Computed values

According to r2SCAN meta-GGA, HfTiCuAu (P4mm, #99) has an elastic tensor component C11 of 200 GPa, an elastic tensor component C12 of 114 GPa, an elastic tensor component C13 of 120 GPa, an elastic tensor component C33 of 219 GPa, an elastic tensor component C44 of 82.4 GPa and an elastic tensor component C66 of 94.8 GPa.
At the r2SCAN+rVV10 level, RbTlSiS3 (C2/m, #12) shows an elastic tensor component C44 of 7.9 GPa, an elastic tensor component C55 of 13.2 GPa, an elastic tensor component C66 of 1.7 GPa, an elastic tensor component C15 of 7.3 GPa, an elastic tensor component C25 of 0.8 GPa and an elastic tensor component C35 of -3.7 GPa.
According to r2SCAN meta-GGA, Zr3Ni2Cu4 (P-62m, #189) has an elastic tensor component C11 of 214 GPa, an elastic tensor component C12 of 112 GPa, an elastic tensor component C13 of 128 GPa, an elastic tensor component C33 of 183 GPa and an elastic tensor component C44 of 60.0 GPa.
At the r2SCAN meta-GGA level, PdCr6S8 (R-3, #148) shows an elastic tensor component C11 of 78.9 GPa, an elastic tensor component C12 of 25.1 GPa, an elastic tensor component C13 of 31.0 GPa, an elastic tensor component C33 of 170 GPa, an elastic tensor component C44 of 28.7 GPa and an elastic tensor component C14 of 13.6 GPa.